First-principles data

We ran B2GP-PLYP-D3(BJ)//ωB97X-D3(BJ) on the gas-phase ion-pair formation e⁻ + GaCl2(NEtMe) → GaCl2⁻ + NEtMe⁺ (rearranged) + e⁻ (remark: not checked against measurements) and found that its thermodynamic threshold (T = 0 K) is 5.37 eV.